Calculations on the In_C defect in cubic diamond (carbon) (+1 charge state with 2 unpaired e⁻) with PBEsol (remark: rough, as its spin state depends on the k-points) yield a distance from In to C (the nearest C) of 1.87 Å, a stretching force constant between In and C (the nearest C) of 31.3 eV/Å², a distance from In to C (the 2nd to 4th nearest C) of 1.92 Å and a stretching force constant between In and C (the 2nd to 4th nearest C) of 23.3 eV/Å².